Computed values

Formula  System  Theory  Remark  Axial ⁹¹Zr hyperfine coupling b (A∥ = a + 2b) [MHz]
baddeleyite (ZrO₂)  complex of chlorine replacing oxygen and gallium replacing zirconium (ClO–GaZr), charge +1, spin 1/2, on the O site with 3 Zr at a mean 2.09 Å, about C1 symmetry, nucleus: Zr with 7 O at 2.05 to 2.30 Å, 2.05 Å from the atom with the most spin  DD-PBE0 on HSE06 geometries  this charge is never the stable one; the isotropic part lacks core polarization  -0.62